Simulation summary

Within DFT-r2SCAN, tin at the Σ5 (210)[001] symmetric tilt grain boundary in bcc molybdenum (one solute atom per 0.89 nm²) (remark: not checked against measurements) is found to have a free-surface segregation energy from a substitutional site in bulk Mo (negative if bound) (solute at its most stable site on either fracture surface) of -2.96 eV.